Simulation summary

r²SCAN+rVV10 predicts that Zr3Te2 (2L) has a normal stiffness per unit area of 56.3 GPa/nm, an interlayer shear stiffness of 28.3 GPa/nm and a vertical separation Δz from the lower layer's top atom to the upper layer's bottom atom of 3.04 angstrom.